DFT results

When Ti5ZnBi3 [P6_3/mcm, #193] is calculated with r2SCAN+rVV10, from the elastic constants, the longitudinal elastic wave velocity of the polycrystalline aggregate is 4.70 km s⁻¹, the shear-wave speed in the polycrystal is 2.70 km s⁻¹ and the Debye temperature θD calculated from elastic constants is 336 K.
We ran r2SCAN, from the elastic constants on CuRhO2 [P6_3/mmc, #194] and found that its longitudinal elastic wave velocity of the polycrystalline aggregate is 5.94 km s⁻¹, its shear-wave speed in the polycrystal is 2.62 km s⁻¹ and its Debye temperature θD calculated from elastic constants is 381 K.
We ran r2SCAN+U, from the elastic constants on RaBaNi2O6 [P-6m2, #187] and found that its longitudinal elastic wave velocity of the polycrystalline aggregate is 4.44 km s⁻¹, its shear-wave speed in the polycrystal is 2.12 km s⁻¹ and its Debye temperature θD calculated from elastic constants is 272 K.
When NaCaAs [F-43m, #216] is calculated with r2SCAN, from the elastic constants, the longitudinal elastic wave velocity of the polycrystalline aggregate is 4.97 km s⁻¹, the shear-wave speed in the polycrystal is 2.94 km s⁻¹ and the Debye temperature θD calculated from elastic constants is 320 K.
We ran r2SCAN, from the elastic constants on Li4PdHg2Cd [I4/mmm, #139] and found that its longitudinal elastic wave velocity of the polycrystalline aggregate is 2.83 km s⁻¹, its shear-wave speed in the polycrystal is 1.37 km s⁻¹ and its Debye temperature θD calculated from elastic constants is 172 K.
We ran r2SCAN, from the elastic constants on BaAl2S4 [Cccm] and found that its longitudinal elastic wave velocity of the polycrystalline aggregate is 4.66 km s⁻¹, its shear-wave speed in the polycrystal is 2.66 km s⁻¹ and its Debye temperature θD calculated from elastic constants is 293 K.
When Sr2Y5As4 [P-3m1, #164] is calculated with PBEsol, from the elastic constants, the longitudinal elastic wave velocity of the polycrystalline aggregate is 3.67 km s⁻¹, the shear-wave speed in the polycrystal is 1.86 km s⁻¹ and the Debye temperature θD calculated from elastic constants is 190 K.